Simulation summary

| Crystal | Symmetry | Case | measured | Functional | Remark | Highest phonon wavenumber at q = 0 (without LO–TO splitting) [cm^-1] |
|---|---|---|---|---|---|---|
| cubic AlP | - | - | zone-centre TO phonon = 54.6 meV (300 K) | LDA | without LO-TO splitting | 439 |
| SnPbO3 | P4mm | - | - | PET-OMAD-S (machine-learned potential) | without LO-TO splitting | 633 |
| Bi2SbTe2S | P-3m1 | - | - | MACE-MPA-0 (machine-learned potential) | without LO-TO splitting | 133 |
| hcp Ta | P63/mmc | - | - | MACE-MPA-0 (machine-learned potential) | without LO-TO splitting | 122 |
| PbGe2Si7 | R3m | - | - | GFN1-xTB (tight binding) | without LO-TO splitting | 455 |
| GaAlN2 | P3m1 | +1% biaxial strain in the (0001) plane, other dimensions held | - | PBEsol | without LO-TO splitting | 686 |
| In3ScAl2N6 | P31m | -2.4% uniaxial strain along [11-20] | - | PBE | without LO-TO splitting | 668 |
| Zn2PBr | R3m | -1% biaxial strain in the (0001) plane | - | PBE+D3(BJ) | without LO-TO splitting | 370 |